First-principles data

V substituting for Ga (site 2 of 2) in gamma-GaSe (R3m) (12.5% V) was studied in SCAN+rVV10, where its total spin magnetic moment of the cell equals 2 μ_B and its maximum atom-resolved spin moment equals 2.006 μ_B.
The neutral point defect V_Li (site 2 of 2) in triclinic Li2AgMnCl6 (#1) (30-atom cell) was studied in DFT (r2SCAN), where its total spin magnetic moment of the cell equals 11 μ_B and its maximum atom-resolved spin moment equals 3.803 μ_B.
The point defect C_S (site 4 of 5) in 15R-zinc(II) sulfide (20% C) was studied in DFT (LDA), where its total spin magnetic moment of the cell equals 0.000 μ_B and its maximum atom-resolved spin moment equals 0.000 μ_B.
The point defect P_O (site 3 of 4) in monoclinic Be2La2O5 (#15) (1 in 20) was studied in BEEF-vdW, where its total spin magnetic moment of the cell equals 1 μ_B and its maximum atom-resolved spin moment equals 0.282 μ_B.
A neutral Cl vacancy in SrInClBr2 (P21/m) (30-atom cell) was studied in DFT (r2SCAN), where its total spin magnetic moment of the cell equals 1 μ_B.
Within HSE12, the point defect Cr_Sb in enargite-type Cu3SbS4 (1 in 4) is found to have a total spin magnetic moment of the cell of 1.178 μ_B and a maximum atom-resolved spin moment of 2.530 μ_B.
The point defect As_S (site 1 of 4) in hexagonal indium zinc sulfide (#164) (1 in 24) was studied in r2SCAN+D3(BJ) (remark: doubtful: the cells may differ in a second way, such as a distortion that only some of them made, so their differences needn't come from the stated change), where its total spin magnetic moment of the cell equals 0.962 μ_B and its maximum atom-resolved spin moment equals 0.170 μ_B.
The point defect Cl_S (site 2 of 3) in hexagonal La3AgSnS7 (#173) (1 in 14) was studied in DFT (r2SCAN), where its total spin magnetic moment of the cell equals 1 μ_B and its maximum atom-resolved spin moment equals 0.201 μ_B.